Calculated properties

With hybrid DFT (HSE06), we obtain for a (100) thin film of CsCdAs (about 9 Å thick (on the ordered crystal's own axes), with P for the outermost As) an ionization energy of 3.05 eV.
Calculations on S-site Cl (Cl_S) (site 1 of 2) in SnPt3S4Se4 [P-3m1, #164] (1 in 16) with r²SCAN+D3(BJ)+SOC (remark: doubtful: it includes the strain energy of another functional's geometry) yield a substitution energy of 0.72 eV.
With r²SCAN+D3(BJ)-ATM, we obtain for a neutral Ga vacancy (site 3 of 3) in In2Ga3P3As2 [R3m] (40-atom cell, from the pure elements) (remark: doubtful) a formation energy of 4.44 eV.
With hybrid DFT (HSE06), we obtain for MgAl2GeO6 [C2/c, #15] a calculated widest gap near the Fermi level of 4.710 eV and a calculated gap between filled and empty levels of 4.710 eV.
Calculations on the (001) face of cadmium metagermanate (CdGeO3) [C2/c, #15] (5.3 Å film) with MACE-MPA-0 (machine-learned potential) yield a surface energy of 0.71 J/m².
With vdW-DF, we obtain for S-site P (P_S) (site 2 of 3) in Ga6Al2Se5S3 [P3m1, #156] (1 in 9) a net spin moment of the cell of 1 μB and a largest spin moment on one atom of 0.456 μB.
Calculations on In4Ag7AuBi2Sb2 [Cm, #8] with optB88-vdW yield a density of states within about 0.4 eV of the Fermi level of 0.383 states/eV per atom.
Calculations on O-site N (N_O) (site 3 of 3) in Ruddlesden-Popper SrSm2Al2O7 (14.3% N) with DFT (r2SCAN) yield a net spin moment of the cell of 11 μB and a largest spin moment on one atom of 4.931 μB.